niobium silicide NbSi2 (P6222, no. 180), Ge dissolved, element-rich limits at μi = μi(pure element) or where a vacancy formation energy reaches zero, other compounds neglected
functional: optB86b-vdW on r²SCAN geometries
remark: the same calculation in r2SCAN missed its lab check
equilibrium activation energy of diffusion by Si vacancies, from its most stable site (Nb-rich): 2.28 eV
equilibrium activation energy of diffusion by Si vacancies, from its most stable site (Si-rich): 3.08 eV

titanium silicide TiSi2 (Cmcm, no. 63), Au dissolved, element-rich limits at μi = μi(pure element) or where a vacancy formation energy reaches zero, other compounds neglected
functional: optB86b-vdW on r²SCAN geometries
remark: the same calculation in r2SCAN missed its lab check
equilibrium activation energy of diffusion by Si vacancies, from its most stable site (Ti-rich): 1.10 eV
equilibrium activation energy of diffusion by Si vacancies, from its most stable site (Si-rich): 1.95 eV